Calculated properties

SnInPt10 (space group C2/m, no. 12) / LDA (remark: doubtful: it includes the strain energy of another functional's geometry) / alloy formation enthalpy from the C2/m parent compounds Pt5In and Pt5Sn -3.034 meV atom⁻¹